Task: estimate the r2SCAN result for an yttrium dihydride/germanium(111) stack.
Answer: interfacial energy per unit area (γ_int) 0.43 J m⁻²

Task: estimate the r2SCAN result for a lanthanum monosulfide/aluminum nitride (0001) stack.
Answer: interfacial energy per unit area (γ_int) 1.71 J m⁻²

Q: What does r2SCAN give for Na on GaAs(001)?
A: The interfacial energy per unit area (γ_int) is -0.54 J m⁻².

Task: estimate the r2SCAN result for Zr5Ge3 on AlN(000-1).
Answer: interfacial energy per unit area (γ_int) 2.15 J m⁻²

Task: estimate the r2SCAN result for AuCu on BP(110).
Answer: interfacial energy per unit area (γ_int) 1.80 J m⁻²

Task: estimate the r2SCAN result for an ErPt3/AlGaN2(0001) stack.
Answer: interfacial energy per unit area (γ_int) 1.25 J m⁻²

Task: estimate the r2SCAN result for YH2 on AlGaN2(0001).
Answer: interfacial energy per unit area (γ_int) 0.16 J m⁻²

Q: What does r2SCAN give for K on H-terminated diamond(110)?
A: The interfacial energy per unit area (γ_int) is -0.72 J m⁻².